r²SCAN predicts that Hf1 N4 Pb2 Ti1 (space group Pmc2_1, no. 26) (superlattice with 2/2 periodicity) has a heat of formation of -0.80 eV per atom.
GGA-PBEsol gives C1 F1 La2 (space group R-3m, no. 166) a heat of formation of -1.49 eV per atom.
r²SCAN predicts that Bi1 Li1 O6 Ti2 (space group R3, no. 146) has a heat of formation of -2.64 eV per atom.
PET-OMat-S (machine-learned potential) gives Ge1 Ni1 Pt1 Si1 (space group Pm, no. 6) (superlattice with 1/1 periodicity) a heat of formation of -0.44 eV per atom.
GGA-PBEsol predicts that BaSrTiSnO6 (space group P4mm) (1 + 1 superlattice) has a heat of formation of -2.75 eV per atom.
PET-OMat-S (machine-learned potential) gives Ni2 Pt1 Ru1 Si4 (space group Pm, no. 6) a heat of formation of -0.55 eV per atom.
TPSS predicts that Al1 In1 N6 Sc4 (space group Pmmm, no. 47) (superlattice with 1/1 periodicity) (remark: doubtful: it includes the strain energy of another functional's geometry) has a heat of formation of -1.44 eV per atom.
rev-vdW-DF2 gives Ge2 S3 Se4 Sn2 Te1 (space group P3m1, no. 156) (superlattice with 2/2 periodicity) a heat of formation of -0.22 eV per atom.